Simulation summary

When EuRu(PO4)2 (space group C2/m) is calculated with r²SCAN, the states at the Fermi level per eV per atom of its element (Eu 5d) is 0.016, the states at the Fermi level per eV per atom of its element (Eu 4f) is 4.86, the states at the Fermi level per eV per atom of its element (Ru 4d) is 2.16, the states at the Fermi level per eV per atom of its element (P 3p) is 0.015 and the states at the Fermi level per eV per atom of its element (O 2p) is 0.10.

We ran r²SCAN on Ba3PdIn3Sn2 (space group P-62m) and found that its states at the Fermi level per eV per atom of its element (Ba 5d) is 0.49, its states at the Fermi level per eV per atom of its element (Pd 4d) is 0.24, its states at the Fermi level per eV per atom of its element (In 5s) is 0.11, its states at the Fermi level per eV per atom of its element (In 5p) is 0.58, its states at the Fermi level per eV per atom of its element (Sn 5s) is 0.024 and its states at the Fermi level per eV per atom of its element (Sn 5p) is 0.49.

When WRhB (space group Cmcm) is calculated with r²SCAN, the states at the Fermi level per eV per atom of its element (W 5d) is 0.67, the states at the Fermi level per eV per atom of its element (Rh 4d) is 0.85 and the states at the Fermi level per eV per atom of its element (B 2p) is 0.077.

We ran r2SCAN+rVV10 on Ba2PdCu (space group R3m) and found that its states at the Fermi level per eV per atom of its element (Ba 5d) is 1.12, its states at the Fermi level per eV per atom of its element (Pd 4d) is 0.22 and its states at the Fermi level per eV per atom of its element (Cu 3d) is 0.11.